Simulation summary

According to vdW-DF2, VAlB in Cmcm has a calculated energy band gap of 0.0 eV.
At the SCAN level, ZrInSe in P4/nmm shows a volume per atom of 22 Å³/atom.
At the HSE level, MgZnCd<sub>2</sub>STe<sub>3</sub> in Pm shows a formation energy of -0.7 eV/atom.
At the GGA-PBEsol level, Ti<sub>2</sub>Ni in I4/mmm shows a lowest optical phonon frequency at Γ (imaginary shown as negative) of 179.9 cm⁻¹.
At the vdW-DF2 level, PtAg<sub>3</sub> in Pm-3m (under 8 GPa) (remark: without LO-TO splitting) shows a top zone-centre optical mode of 184 cm⁻¹.
According to HSE06+D3, AlPGeS in P3m1 (with the lattice vectors of AlPSiS) has a calculated energy band gap of 1.7 eV.
At the SCAN+rVV10 level, Sn<sub>2</sub>Si<sub>2</sub>CGe<sub>3</sub> in Cm shows a calculated energy band gap of 0.0 eV.
At the vdW-DF3-opt1 level, CuPF6 in Fm-3m (remark: without LO-TO splitting) shows a top zone-centre optical mode of 748 cm⁻¹.
At the r²SCAN level, KRbNa2ZrTe4 in P2 shows a formation energy of -1.1 eV/atom.
According to B3LYP, InGa5P5As in P3m1 has a calculated energy band gap of 2.0 eV.
According to HSE, K<sub>2</sub>YBiS<sub>4</sub> in P2/m has a volume per atom of 27 Å³/atom.
At the BLYP level, TiMo<sub>2</sub> in Fd-3m (remark: without LO-TO splitting) shows a top zone-centre optical mode of 341 cm⁻¹.
At the HSE level, CsBe<sub>2</sub>Cl<sub>5</sub> in C2 shows a Voigt–Reuss–Hill shear modulus of 7.86 GPa, a polycrystalline Young's modulus (Hill) of 19.07 GPa, a Poisson's ratio (Voigt–Reuss–Hill average) of 0.214, a longitudinal wave speed c<sub>L</sub> in a polycrystal of 2.925 km/s, a polycrystalline transverse sound velocity of 1.765 km/s and a θ<sub>D</sub> from elastic constants of 193.6 K.
At the r²SCAN level, RbNaMgO<sub>2</sub> in C2/c shows a static ε<sub>r</sub> of 11.
According to GGA-PBEsol, ScPt2Sn in P4/mmm (remark: without LO-TO splitting) has a top zone-centre optical mode of 222 cm⁻¹.
According to r²SCAN, MgCdCuInSe<sub>4</sub> in Cm has a maximum zone-centre phonon frequency ω<sub>max</sub> of the modelled cell of 307.8 cm⁻¹ and an alloy formation enthalpy from the Cm parent compounds Mg<sub>2</sub>CuInSe<sub>4</sub> and Cd<sub>2</sub>CuInSe<sub>4</sub> of 0.119 meV per atom.
At the GGA-PBEsol level, Fe<sub>6</sub>Co<sub>3</sub>Si<sub>2</sub>Ge in C2/m (remark: doubtful: it relaxed to a cell whose proportions differ from the given one's by over 8%) shows a DOS within ~0.4 eV of E<sub>F</sub> of 0.974 states/eV per atom, a DOS spin polarization near E<sub>F</sub> of -41.81 %, a maximum zone-centre phonon frequency ω<sub>max</sub> of the modelled cell of 353.5 cm⁻¹, a maximum local spin moment of 2.163 μB and an alloy formation enthalpy from the P4/mmm parent compounds Fe<sub>2</sub>CoGe and Fe<sub>2</sub>CoSi of 2.508 meV per atom.
According to OFR2, PdAuSn<sub>4</sub> in P4/mmm has a DOS within ~0.2 eV of E<sub>F</sub> of 0.379 states/eV per atom.
According to r2SCAN+rVV10, Zr<sub>3</sub>S<sub>2</sub>Se<sub>4</sub> in P-3m1 has a formation energy of -1.7 eV/atom.
At the PET-OMAD-S (machine-learned potential) level, RuRh in P-6m2 shows a Voigt–Reuss–Hill shear modulus of 160.4 GPa, a polycrystalline Young's modulus (Hill) of 410.5 GPa, an elastic constant C<sub>11</sub> of 531.8 GPa, an elastic constant C<sub>12</sub> of 180.1 GPa, an elastic constant C<sub>13</sub> of 200.9 GPa and an elastic constant C<sub>33</sub> of 567.9 GPa.
According to BEEF-vdW, VNiSi in Imma has a calculated energy band gap of 0.0 eV.
At the PBEsol+DMFT level, Na<sub>2</sub>MoBr<sub>6</sub> in R-3 (uniaxially strained by -4.5% along [11-20], zero transverse strain) shows a largest long-lived d-shell local moment in the paramagnetic state of 1.906 μB, a largest unscreened (instantaneous) d-shell local moment of 2.353 μB and a quasi-particle mass in units of the bare band mass of 3.247.
According to PET-OMat-S (machine-learned potential), SrPd4In in F-43m (remark: without LO-TO splitting) has a top zone-centre optical mode of 241 cm⁻¹.
According to GGA-PBEsol, TaTi3Sb2P2 in P3m1 has a formation energy of -0.9 eV/atom.